Simulation summary

rev-vdW-DF2//r2SCAN+rVV10 predicts that the reaction C5H9O2* + H2O → tBuCOOH + OH* at a full inhibitor layer of pivalic acid (bound by tBuCOOH + OH* → C5H9O2* + H2O; 3.3 per nm²) on amorphous HfO2 with 6.7 OH per nm² (1.19 nm² cell) (remark: r2SCAN+rVV10 missed its lab check on layers' densities and losses; a higher saddle may lie on the way; one patch of a glass that a learned potential made) has an apparent activation energy relative to the separated reactants of 0.21 eV.
rev-vdW-DF2//r2SCAN+rVV10 gives the reaction Ru(tmm)(CO)3 → Ru(tmm)(CO)2* + CO* (Ru(tmm)(CO)3 = tricarbonyl(trimethylenemethane)ruthenium) at a full inhibitor layer of methanesulfonic acid (bound by MeSO3H → CH3SO3* + ½ H2; 5.6 per nm²), less one molecule per cell, on bare TiN(100) surface (1.78 nm² periodic slab model) (remark: not checked against measurements; its electronic state is in doubt) an apparent activation energy relative to the separated reactants of 1.24 eV, an E_a from the adsorbed state of 1.90 eV, a ΔE_TS, inhibited minus uninhibited surface, each at its best site of 1.54 eV and a ΔE_r for forming the adsorbed products from the non-interacting reactants of 0.35 eV.
r2SCAN+rVV10 predicts that the reaction [C4H9O3P]H* + MoCl5 → [C4H9O3P]MoCl4* + HCl at a full inhibitor layer of butylphosphonic acid (bound by BuPO3H2 → PC4H10O3* + ½ H2; 5.2 per nm²), less one molecule per cell, on uncovered cubic TaN(100) in a distorted form (1.54 nm² periodic slab model) (remark: not checked against measurements; a structure isn't fully relaxed; from a constrained structure, not a true saddle; the ideal slab's distortion is peculiar to this cell; the reference layer relaxed to a lower form; the true top may be higher) has an apparent activation energy relative to the separated reactants of -0.09 eV.
r2SCAN+rVV10 gives the reaction [C4H9S]* + CoCp2 → C5H5* + [C4H9S]Co(C5H5) (CoCp2 = bis(cyclopentadienyl)cobalt) at a full inhibitor layer of butanethiol (bound by BuSH → C4H9S* + ½ H2; 5.7 per nm²), less one molecule per cell, on Ru(0001) (clean surface) (1.57 nm² periodic slab model) (remark: not checked against measurements; from a constrained structure, not a true saddle; the true top may be higher) an apparent activation energy relative to the separated reactants of 1.39 eV and an E_a from the adsorbed state of 1.93 eV.
r2SCAN+rVV10 gives the reaction [C6H6N]* + WF6 → F* + [C6H6N]WF5* at a full inhibitor layer of aniline (bound by aniline → C6H6N* + ½ H2; 2.7 per nm²) on W(110) (clean surface) (1.48 nm² periodic slab model) (remark: not checked against measurements; from a constrained structure, not a true saddle) an apparent activation energy relative to the separated reactants of 0.01 eV.
optB88-vdW//r2SCAN+rVV10 gives the reaction CoCp2 → C10H9Co* + H* (by C-H scission; CoCp2 = bis(cyclopentadienyl)cobalt) at a full inhibitor layer of acetic acid (bound by AcOH → C2H3O2* + ½ H2; 6.8 per nm²), less one molecule per cell, on Co(0001) (clean surface) (1.47 nm² periodic slab model) (remark: not checked against measurements; the inhibitors move aside, over an unknown barrier) an apparent activation energy relative to the separated reactants of 0.40 eV, a ΔE_TS, inhibited minus uninhibited surface, each at its best site of 1.41 eV and a ΔE_r for forming the adsorbed products from the non-interacting reactants of 0.06 eV.
HSE06-D3(BJ)//r2SCAN+rVV10 predicts that the reaction [C6H5O]* + MoO2Cl2 → Cl* + [C6H5O]MoO2Cl at a full inhibitor layer of phenol (bound by phenol + OH* → C6H5O* + H2O; 4.1 per nm²), less one molecule per cell, on amorphous SiO2 with 4.1 OH per nm² (1.45 nm² cell) (remark: not checked against measurements; one patch of a glass that a learned potential made; the slab has a lower form) has an apparent activation energy relative to the separated reactants of 1.31 eV, an E_a from the adsorbed state of 1.97 eV, a ΔE_r for forming the adsorbed products from the non-interacting reactants of 0.24 eV and an energy of the separated products relative to the separated reactants of 0.84 eV.
r2SCAN+rVV10 predicts that the reaction [C4H9O3P]H* + MoO2Cl2 → [C4H9O3P]MoO2Cl* + HCl at a full inhibitor layer of butylphosphonic acid (bound by BuPO3H2 + OH* → PC4H10O3* + H2O; 1.4 per nm²) on amorphous WO3 with an OH density of 4.1 nm⁻², as a model of native W oxide (1.46 nm² periodic slab model) (remark: not checked against measurements; one patch of a glass that a learned potential made) has an apparent activation energy relative to the separated reactants of -0.22 eV, an E_a from the adsorbed state of 0.61 eV, a ΔE_r for forming the adsorbed products from the non-interacting reactants of -0.52 eV and an energy of the separated products relative to the separated reactants of -0.12 eV.
rev-vdW-DF2//r2SCAN+rVV10 predicts that the reaction O-H* + HfCl4 → O-HfCl3* + HCl at a full inhibitor layer of butanethiol (bound by BuSH + OH* → C4H9S* + H2O; 5.8 per nm²), less one molecule per cell, on hydroxylated hexagonal La2O3(0001), with 10.0 OH per nm² (1.20 nm² cell) (remark: not checked against measurements; from a constrained structure, not a true saddle; the slab has a lower form; the surface has many forms, and lower ones may exist; the true top may be higher) has an apparent activation energy relative to the separated reactants of 0.24 eV, an E_a from the adsorbed state of 0.74 eV and a ΔE_TS, inhibited minus uninhibited surface, each at its best site of 2.33 eV.
rev-vdW-DF2//r2SCAN+rVV10 predicts that the reaction MoCl5 → MoCl5* (between the inhibitors) at a full inhibitor layer of butanethiol (bound by BuSH → C4H9S* + ½ H2; 5.6 per nm²), less one molecule per cell, on bare Cu(110) (1.08 nm² cell) (remark: not checked against measurements; the inhibitors move aside, over an unknown barrier; the top may be a constrained point on the way into the layer) has an apparent activation energy relative to the separated reactants of -0.73 eV.
optB88-vdW//r2SCAN+rVV10 gives the reaction N-H* + MoCl5 → N-MoCl4* + HCl on dimerized Si(100)-(2×1) slab bearing one NH2 per dimer along one side of the row and one H per dimer along the other (1.18 nm² periodic slab model) (remark: r2SCAN+rVV10 missed its lab check on barriers; a higher saddle may lie on the way; the saddle covers only part of the step; the saddle may be that of another motion) an apparent activation energy relative to the separated reactants of -1.27 eV.
HSE06-D3(BJ)//r2SCAN+rVV10 predicts that the reaction Ru(tmm)(CO)3 → C7H5O3Ru* + H* (by C-H scission, and then H2O leaves to the gas; Ru(tmm)(CO)3 = tricarbonyl(trimethylenemethane)ruthenium) at a full inhibitor layer of butylphosphonic acid (bound by BuPO3H2 → PC4H10O3* + H*; 2.8 per nm²), less one molecule per cell, on wz-CoO(0001) with 5.7 bridging OH nm⁻², as a model of the native oxide on cobalt (1.40 nm² periodic slab model) (remark: not checked against measurements; from a constrained structure, not a true saddle; the highest top is that of the by-product's leaving; the true top may be higher) has an apparent activation energy relative to the separated reactants of 0.96 eV, an E_a from the adsorbed state of 1.94 eV and an energy of an earlier top, at which the bonds change (relative to the separated reactants) of 0.26 eV.
ωB97M-V//r2SCAN+rVV10 predicts that the reaction N-H* + CCTBA → N-Co2(CO)6(C6H10·H)* (with further changes of bonds; CCTBA = dicobalt hexacarbonyl tert-butylacetylene) on amorphous Si3N4 with 4.3 NH2 and 4.3 NH per 100 Å² of surface (1.16 nm² periodic slab model) (remark: r2SCAN+rVV10 missed its lab check on barriers; a higher saddle may lie on the way; a lower path may exist; its edge-sharing tetrahedra may be unusually reactive; its electronic state is in doubt; one patch of a glass that a learned potential made; the slab has a lower form) has an apparent activation energy relative to the separated reactants of 1.28 eV.
optB88-vdW//r2SCAN+rVV10 predicts that the reaction C6H11O* + H2O → C6H12O + OH* at a full inhibitor layer of 3-hexyne (bound by hexyne + H* → C6H11*; 2.7 per nm²) on amorphous MoO3 with 4.1 OH per nm² (a model of molybdenum's native oxide) (1.46 nm² cell) (remark: r2SCAN+rVV10 missed its lab check on layers' densities and losses; a higher saddle may lie on the way; one patch of a glass that a learned potential made; the reference surface relaxed to a lower form) has an apparent activation energy relative to the separated reactants of 0.84 eV.
r2SCAN+rVV10 predicts that the reaction [C6H5N]H* + ZnEt2 → [C6H5N]ZnEt* + C2H6 (ZnEt2 = diethylzinc) at a full inhibitor layer of aniline (bound by aniline + OH* → C6H6N* + H2O; 4.5 per nm²), less one molecule per cell, on amorphous Al2O3 with 7.2 OH per nm² (1.11 nm² cell) (remark: not checked against measurements; an unconfirmed saddle; one patch of a glass that a learned potential made; the slab has a lower form) has an apparent activation energy relative to the separated reactants of 0.78 eV.
r2SCAN+rVV10 gives the reaction Mo(CO)6 → Mo(CO)5* + CO* at a full inhibitor layer of acetic acid (bound by AcOH → C2H3O* + O* + ½ H2; 3.9 per nm²) on Mo(110) (clean surface) (1.54 nm² periodic slab model) (remark: not checked against measurements; from a constrained structure, not a true saddle; other bonds change too) an apparent activation energy relative to the separated reactants of 0.52 eV, an E_a from the adsorbed state of 1.10 eV and a ΔE_TS, inhibited minus uninhibited surface, each at its best site of 5.83 eV.